Calculated properties

| Formula | Space group | Functional | Result |
|---|---|---|---|
| Rb$_2$NiVS$_4$ | Fddd, #70 | r2SCAN+rVV10 | minimum vanadium–sulfur bond distance d$_{min}$ 2.17 Å; minimum nickel–sulfur bond distance d$_{min}$ 2.23 Å; minimum rubidium–sulfur bond distance d$_{min}$ 3.38 Å |
| NiAs-type FeN | - | DFT (r2SCAN) | mean Bader effective charge Q$_B$ of Fe 1.38 e; mean Bader effective charge Q$_B$ of N -1.38 e |
| AgAu$_2$Zn$_2$ | C2/m, #12 | DFT (r2SCAN) | absorptive part ε$_2$ of the interband dielectric function averaged from 800 to 2500 nm 32 |
| PdGaSn | Pnma, #62 | DFT (r2SCAN) | width of the photon-energy range with hyperbolic dispersion 0.00 eV; absorptive part ε$_2$ of the interband dielectric function averaged from 800 to 2500 nm 38 |
| MgPd$_2$As | Cmcm, #63 | DFT (r2SCAN) | mean Bader effective charge Q$_B$ of Mg 1.62 e; mean Bader effective charge Q$_B$ of Pd -0.67 e; mean Bader effective charge Q$_B$ of As -0.28 e |
| Dy$_2$Mn$_{12}$P$_7$ | P-6, #174 | DFT (r2SCAN) | mean Bader effective charge Q$_B$ of Dy 1.57 e; mean Bader effective charge Q$_B$ of Mn 0.58 e; mean Bader effective charge Q$_B$ of P -1.45 e |
| MgCu$_5$ | C2/m, #12 | DFT (r2SCAN) | mean Bader effective charge Q$_B$ of Mg 1.58 e; mean Bader effective charge Q$_B$ of Cu -0.32 e |
| CrRu$_2$Zn | P4/mmm, #123 | r2SCAN with spin–orbit coupling | MAE density 1.33 MJ/m³; magnetic anisotropy ΔE 0.44 meV per magnetic atom; anisotropy field B$_a$ 15 T; hardness parameter κ 5.98; theoretical maximum energy product 9 kJ/m³; spin-only magnetisation 0.22 T |
| Mg3Si6As8 | P4332 | DFT (r2SCAN) | m$_e$* (DOS) 2.9 m_0; electron effective density of states (Nc) at room temperature 1.2e+20 cm⁻³; energy separation to the next conduction band 0.00 eV; hole effective mass m$_h$* 4.1 m_0; hole DOS effective mass 7.2 m_0; effective density of states for holes at room temperature 4.9e+20 cm⁻³ |
| LaRuSn$_2$ | Cmcm, #63 | DFT (r2SCAN) | unsigned quadrupole coupling constant (QCC) of Ru 53.0 MHz; highest pure quadrupole resonance frequency of ruthenium 14.3 MHz; electric field gradient V$_{zz}$ at Sn 15.9 ×10²¹ V/m²; quadrupole asymmetry parameter for tin 0.25 |
| BaSn$_4$Bi$_2$ | C2/m, #12 | r2SCAN+rVV10 | ħω_p 4.76 eV; Fermi-surface rms average of v$_F$ 8.39 ×10⁵ m/s; ρ$_{0λ}$ product 19.8 ×10⁻¹⁶ Ω m²; min. plasma freq. 4.56 eV; largest principal plasma frequency 5.01 eV; ρλ along the most favorable axis 17.6 ×10⁻¹⁶ Ω m² |
| Ni2ZnGa | P4/mmm | DFT (r2SCAN) | average volume per atom 11.7 Å³ per atom |
| YAm$_3$Ti$_4$O$_{12}$ | P1, #1 | r2SCAN+U | net magnetization 0.30 μB per atom |
| KCuZrTeSe$_2$ | Cmcm, #63 | hybrid DFT (HSE06) | calculated E$_g$ (direct) 0.43 eV; calculated fundamental gap including spin–orbit effects 0.33 eV; calculated lowest direct energy gap with spin–orbit effects 0.33 eV |
| BaRh$_2$Ga$_9$ | P6/mmm, #191 | DFT (r2SCAN) | CIELAB lightness L* 83; colour parameter a* 1; CIE 1976 b* coordinate 0.00; C* (CIELAB color) 2 |
| Sr$_4$CrN$_4$ | Pnma, #62 | r2SCAN shifted to the HSE06 gap | refractive index along the a axis at 589 nm 2.62; n (E ∥ b, λ = 589 nm) 2.68; refractive index along the c axis at 589 nm 2.60 |